Compound  Space group  Case  Method  Remark  Substitution energy [eV]
rock-salt ScSe  -  In-for-Sc substitution, 1/16 substitution  PET-OMat-S (machine-learned potential)  -  2.57
As2 Pt1 Si3  No. 1  Pd-for-Pt substitution (site 2 of 2), 1/6 substitution  r2SCAN  -  0.97
Al1 Co1 Nb1  No. 107  vanadium-for-Nb substitution, 1/9 substitution  PBEsol  -  0.24
Se4 Ti5  No. 87  Cd-for-Ti substitution (7-fold site), 1/15 substitution  HSE06  doubtful: it includes the strain energy of another functional's geometry  2.56